First-principles data

With r²SCAN + SOC + Boltzmann transport with a constant mean free path, we obtain for tetragonal ZrTiAs (I4/mmm) (r2SCAN structure) (remark: not checked against measurements) a transverse orbital magnetoresistance Δρ/ρ at Bλ = 100 T nm (averaged over three axes) of 3.2 %, a transverse orbital magnetoresistance Δρ/ρ at Bλ = 1000 T nm (averaged over three axes) of 72 %, a longitudinal orbital magnetoresistance Δρ/ρ at Bℓ = 100 T nm, averaged over three axes of 1.4 % and a longitudinal orbital magnetoresistance Δρ/ρ at Bℓ = 1000 T nm, averaged over three axes of 26 %.
Calculations on tetragonal LuCoGa5 (P4/mmm) (r2SCAN structure) with LAK + Boltzmann transport with a constant mean free path (remark: not checked against measurements) yield a transverse orbital magnetoresistance Δρ/ρ at Bλ = 100 T nm (averaged over three axes) of 1.5 %, a transverse orbital magnetoresistance Δρ/ρ at Bλ = 1000 T nm (averaged over three axes) of 40 %, a longitudinal orbital magnetoresistance Δρ/ρ at Bℓ = 100 T nm, averaged over three axes of 0.45 % and a longitudinal orbital magnetoresistance Δρ/ρ at Bℓ = 1000 T nm, averaged over three axes of 10 %.
With PBEsol + Boltzmann transport with a constant mean free path, we obtain for orthorhombic PtSn4 (Ccce) (r2SCAN structure, axes c < a < b) (remark: not checked against measurements) a transverse orbital magnetoresistance Δρ/ρ at Bλ = 100 T nm (averaged over three axes) of 5.7 %, a transverse orbital magnetoresistance Δρ/ρ at Bλ = 1000 T nm (averaged over three axes) of 140 %, a longitudinal orbital magnetoresistance Δρ/ρ at Bℓ = 100 T nm, averaged over three axes of 1.9 % and a longitudinal orbital magnetoresistance Δρ/ρ at Bℓ = 1000 T nm, averaged over three axes of 23 %.
With PBEsol + Boltzmann transport with a constant mean free path, we obtain for hexagonal MgNi6Ge6 (P6/mmm) (r2SCAN structure) (remark: not checked against measurements) a transverse orbital magnetoresistance Δρ/ρ at Bλ = 100 T nm (averaged over three axes) of 3.1 %, a transverse orbital magnetoresistance Δρ/ρ at Bλ = 1000 T nm (averaged over three axes) of 73 %, a longitudinal orbital magnetoresistance Δρ/ρ at Bℓ = 100 T nm, averaged over three axes of 1.6 % and a longitudinal orbital magnetoresistance Δρ/ρ at Bℓ = 1000 T nm, averaged over three axes of 26 %.
Calculations on tetragonal tantalum tetratelluride (P4/mcc) (r2SCAN structure) with LAK + Boltzmann transport with a constant mean free path (remark: not checked against measurements; without dispersion, so weakly bound layers or chains may lie too far apart) yield a transverse orbital magnetoresistance Δρ/ρ at Bλ = 100 T nm (averaged over three axes) of 1.4 %, a transverse orbital magnetoresistance Δρ/ρ at Bλ = 1000 T nm (averaged over three axes) of 35 %, a longitudinal orbital magnetoresistance Δρ/ρ at Bℓ = 100 T nm, averaged over three axes of 0.74 % and a longitudinal orbital magnetoresistance Δρ/ρ at Bℓ = 1000 T nm, averaged over three axes of 18 %.
With LAK + Boltzmann transport with a constant mean free path, we obtain for orthorhombic YNiSi3 (Cmmm) (r2SCAN structure, axes a < c < b) (remark: not checked against measurements) a transverse orbital magnetoresistance Δρ/ρ at Bλ = 100 T nm (averaged over three axes) of 2.3 %, a transverse orbital magnetoresistance Δρ/ρ at Bλ = 1000 T nm (averaged over three axes) of 58 %, a longitudinal orbital magnetoresistance Δρ/ρ at Bℓ = 100 T nm, averaged over three axes of 0.96 % and a longitudinal orbital magnetoresistance Δρ/ρ at Bℓ = 1000 T nm, averaged over three axes of 19 %.
With r²SCAN + SOC + Boltzmann transport with a constant mean free path, we obtain for tetragonal Sc3MgRu2 (P4/mmm) (r2SCAN structure) (remark: not checked against measurements) a transverse orbital magnetoresistance Δρ/ρ at Bλ = 100 T nm (averaged over three axes) of 1.4 %, a transverse orbital magnetoresistance Δρ/ρ at Bλ = 1000 T nm (averaged over three axes) of 30 %, a longitudinal orbital magnetoresistance Δρ/ρ at Bℓ = 100 T nm, averaged over three axes of 0.23 % and a longitudinal orbital magnetoresistance Δρ/ρ at Bℓ = 1000 T nm, averaged over three axes of 4.9 %.
Calculations on orthorhombic cobalt monoboride (Pnma) (r2SCAN structure, axes b < c < a) with PBEsol + Boltzmann transport with a constant mean free path (remark: not checked against measurements; it has a gap, or nearly one, in some functional, so may be no metal) yield a transverse orbital magnetoresistance Δρ/ρ at Bλ = 100 T nm (averaged over three axes) of 1.9 %, a transverse orbital magnetoresistance Δρ/ρ at Bλ = 1000 T nm (averaged over three axes) of 100 %, a longitudinal orbital magnetoresistance Δρ/ρ at Bℓ = 100 T nm, averaged over three axes of 0.50 % and a longitudinal orbital magnetoresistance Δρ/ρ at Bℓ = 1000 T nm, averaged over three axes of 13 %.
Calculations on tetragonal NiZn (r2SCAN structure) with r²SCAN + Boltzmann transport with a constant mean free path (remark: not checked against measurements) yield a transverse orbital magnetoresistance Δρ/ρ at Bλ = 100 T nm (averaged over three axes) of 0.46 %, a transverse orbital magnetoresistance Δρ/ρ at Bλ = 1000 T nm (averaged over three axes) of 15 %, a longitudinal orbital magnetoresistance Δρ/ρ at Bℓ = 100 T nm, averaged over three axes of 0.084 % and a longitudinal orbital magnetoresistance Δρ/ρ at Bℓ = 1000 T nm, averaged over three axes of 2.0 %.
Calculations on cubic Y3AlC (Pm-3m) (r2SCAN structure) with LAK + Boltzmann transport with a constant mean free path (remark: not checked against measurements; its Fermi surface is small, so slight doping could change this greatly) yield a transverse orbital magnetoresistance Δρ/ρ at Bλ = 100 T nm (averaged over three axes) of 6.1 %, a transverse orbital magnetoresistance Δρ/ρ at Bλ = 1000 T nm (averaged over three axes) of 200 %, a longitudinal orbital magnetoresistance Δρ/ρ at Bℓ = 100 T nm, averaged over three axes of 1.3 % and a longitudinal orbital magnetoresistance Δρ/ρ at Bℓ = 1000 T nm, averaged over three axes of 11 %.
With r²SCAN + SOC + Boltzmann transport with a constant mean free path, we obtain for β-Pd2As (r2SCAN structure) (remark: not checked against measurements) a transverse orbital magnetoresistance Δρ/ρ at Bλ = 100 T nm (averaged over three axes) of 2.1 %, a transverse orbital magnetoresistance Δρ/ρ at Bλ = 1000 T nm (averaged over three axes) of 55 %, a longitudinal orbital magnetoresistance Δρ/ρ at Bℓ = 100 T nm, averaged over three axes of 0.84 % and a longitudinal orbital magnetoresistance Δρ/ρ at Bℓ = 1000 T nm, averaged over three axes of 14 %.
Calculations on monoclinic NaGe6As6 (C2/m) (r2SCAN structure, axes b < c < a) with r²SCAN + Boltzmann transport with a constant mean free path (remark: not checked against measurements) yield a transverse orbital magnetoresistance Δρ/ρ at Bλ = 100 T nm (averaged over three axes) of 2.1 %, a transverse orbital magnetoresistance Δρ/ρ at Bλ = 1000 T nm (averaged over three axes) of 61 %, a longitudinal orbital magnetoresistance Δρ/ρ at Bℓ = 100 T nm, averaged over three axes of 1.0 % and a longitudinal orbital magnetoresistance Δρ/ρ at Bℓ = 1000 T nm, averaged over three axes of 22 %.
Calculations on YRe2 (P63/mmc) (r2SCAN structure) with LAK + Boltzmann transport with a constant mean free path (remark: not checked against measurements) yield a transverse orbital magnetoresistance Δρ/ρ at Bλ = 100 T nm (averaged over three axes) of 2.0 %, a transverse orbital magnetoresistance Δρ/ρ at Bλ = 1000 T nm (averaged over three axes) of 47 %, a longitudinal orbital magnetoresistance Δρ/ρ at Bℓ = 100 T nm, averaged over three axes of 0.86 % and a longitudinal orbital magnetoresistance Δρ/ρ at Bℓ = 1000 T nm, averaged over three axes of 11 %.
Calculations on tetragonal Rh2MoO6 (P42/mnm) (r2SCAN structure) with PBEsol + Boltzmann transport with a constant mean free path (remark: not checked against measurements; it has a gap, or nearly one, in some functional, so may be no metal) yield a transverse orbital magnetoresistance Δρ/ρ at Bλ = 100 T nm (averaged over three axes) of 1.5 %, a transverse orbital magnetoresistance Δρ/ρ at Bλ = 1000 T nm (averaged over three axes) of 38 %, a longitudinal orbital magnetoresistance Δρ/ρ at Bℓ = 100 T nm, averaged over three axes of 0.64 % and a longitudinal orbital magnetoresistance Δρ/ρ at Bℓ = 1000 T nm, averaged over three axes of 12 %.
With LAK + Boltzmann transport with a constant mean free path, we obtain for LuCu2 (Imma) (r2SCAN structure, axes a < b < c) (remark: not checked against measurements) a transverse orbital magnetoresistance Δρ/ρ at Bλ = 100 T nm (averaged over three axes) of 3.0 %, a transverse orbital magnetoresistance Δρ/ρ at Bλ = 1000 T nm (averaged over three axes) of 63 %, a longitudinal orbital magnetoresistance Δρ/ρ at Bℓ = 100 T nm, averaged over three axes of 1.5 % and a longitudinal orbital magnetoresistance Δρ/ρ at Bℓ = 1000 T nm, averaged over three axes of 24 %.
With LAK + Boltzmann transport with a constant mean free path, we obtain for Ca3Au (Pnma) (r2SCAN structure, axes c < a < b) (remark: not checked against measurements) a transverse orbital magnetoresistance Δρ/ρ at Bλ = 100 T nm (averaged over three axes) of 5.9 %, a transverse orbital magnetoresistance Δρ/ρ at Bλ = 1000 T nm (averaged over three axes) of 120 %, a longitudinal orbital magnetoresistance Δρ/ρ at Bℓ = 100 T nm, averaged over three axes of 3.3 % and a longitudinal orbital magnetoresistance Δρ/ρ at Bℓ = 1000 T nm, averaged over three axes of 40 %.